Calculated properties

## WNi2 [P6/mmm], neutral C interstitial, 36-atom simulation cell
PBEsol results
remark: doubtful
density of states within about 0.4 eV of the Fermi level: 0.696 states/eV per atom

## Ti2VCN2 [I4mm], neutral C-site vacancy, 30-atom simulation cell
PBEsol results
density of states within about 0.4 eV of the Fermi level: 0.512 states/eV per atom

## ZrFe6P4 [P-6m2], neutral P vacancy (6-fold site), 33-atom cell
PBEsol results
density of states within about 0.4 eV of the Fermi level: 0.898 states/eV per atom
spin polarisation near the Fermi level: -7.20 %
net spin moment of the cell: 2.787 μB
largest spin moment on one atom: 1.101 μB

## Pt2Al [Pnma]
PBEsol results
density of states within about 0.4 eV of the Fermi level: 0.369 states/eV per atom

## Ti3Pd5 [P4/mmm]
LDA results
density of states within about 0.4 eV of the Fermi level: 0.759 states/eV per atom

## ScCoC2 [P4/nmm]
TASK results
density of states within about 0.4 eV of the Fermi level: 0.180 states/eV per atom

## TaPt2SSe5 [P3m1], As at the S position, 1-in-4 replacement
rVV10 results
density of states within about 0.4 eV of the Fermi level: 0.327 states/eV per atom

## Sc3Pd2Ni [P4/mmm], neutral Ni vacancy, 24-atom cell
r²SCAN+rVV10 results
density of states within about 0.4 eV of the Fermi level: 0.655 states/eV per atom

## MgLaZn2In [I-4m2]
r²SCAN+SOC results
density of states within about 0.4 eV of the Fermi level: 0.496 states/eV per atom

## Ca4Cu [P-1], neutral Ca-site vacancy (7-fold site), 30-atom simulation cell
HSE06 results
density of states within about 0.4 eV of the Fermi level: 0.721 states/eV per atom

## Ru5Rh3Co4 [P3m1]
r²SCAN+rVV10 results
density of states within about 0.4 eV of the Fermi level: 0.967 states/eV per atom
spin polarisation near the Fermi level: -15.59 %
largest spin moment on one atom: 2.044 μB

## orthorhombic copper germanium selenide [Imm2], Pt at the Ge position, 1-in-5 replacement
PBEsol results
remark: doubtful: it relaxed to a cell whose proportions differ from the given one's by over 8%
density of states within about 0.4 eV of the Fermi level: 0.299 states/eV per atom

## HfAgZn14 [Amm2], neutral Ag-on-Zn antisite defect (next to 12 Zn), 32-atom simulation cell
optB88-vdW results
density of states within about 0.4 eV of the Fermi level: 0.290 states/eV per atom

## YScSb2 [R-3m], Hf at the Y position, 1-in-7 replacement
M06-SX results
density of states within about 0.4 eV of the Fermi level: 0.128 states/eV per atom

## Y8Nb4Ir16GaSi11 [Imm2]
r2SCAN results
density of states within about 0.4 eV of the Fermi level: 0.544 states/eV per atom

## LaRuIrP2 [I-4m2]
r2SCAN results
density of states within about 0.4 eV of the Fermi level: 0.436 states/eV per atom

## ordered Sn0.5Ge0.4375Si0.0625 [P1], Pb at the Sn position (site 3 of 8), 1-in-16 replacement
BEEF-vdW results
density of states within about 0.4 eV of the Fermi level: 0.127 states/eV per atom

## La5Ru2Au [Fmmm], Co substituting for Ru, 1 in 8
r2SCAN results
density of states within about 0.4 eV of the Fermi level: 0.908 states/eV per atom

## LaGeI [P-3m1], neutral O interstitial, 24-atom cell
r²SCAN+D3(BJ) results
density of states within about 0.4 eV of the Fermi level: 0.233 states/eV per atom

## D1a WNi4
r2SCAN results
density of states within about 0.4 eV of the Fermi level: 0.966 states/eV per atom

## Sr2CaTaO6 [P21/c], La at the Ca position, 1-in-4 replacement
vdW-DF-cx results
density of states within about 0.4 eV of the Fermi level: 0.861 states/eV per atom

## ZrMn6GaGe5 [P-6m2], Si at the Ge position (site 4 of 4), 1-in-15 replacement
BEEF-vdW results
density of states within about 0.4 eV of the Fermi level: 0.577 states/eV per atom
spin polarisation near the Fermi level: 17.15 %
net spin moment of the cell: 35.33 μB
largest spin moment on one atom: 2.154 μB

## Heusler MnCo2Ge, Cr at the Co position, 1-in-16 replacement
r2SCAN results
remark: doubtful
density of states within about 0.4 eV of the Fermi level: 0.298 states/eV per atom
spin polarisation near the Fermi level: 69.98 %
net spin moment of the cell: 37.05 μB
largest spin moment on one atom: 3.283 μB

## Heusler MnCo2Si [Fm-3m], Pd at the Co position, 1-in-16 replacement
HSE06 results
density of states within about 0.4 eV of the Fermi level: 0.252 states/eV per atom
spin polarisation near the Fermi level: 26.14 %
net spin moment of the cell: 41.33 μB
largest spin moment on one atom: 3.539 μB